Within Hartree-Fock, ZnHgGeTe4 (space group C2) (remark: doubtful: it includes the strain energy of another functional's geometry) is found to have an alloy formation enthalpy from the I-4 parent compounds Hg2GeTe4 and Zn2GeTe4 of 10.35 meV/atom.

Within optB88-vdW, ZnHg3Ge2Te8 (space group C2) (remark: doubtful: it includes the strain energy of another functional's geometry) is found to have an alloy formation enthalpy from the I-4 parent compounds Hg2GeTe4 and Zn2GeTe4 of 8.228 meV/atom.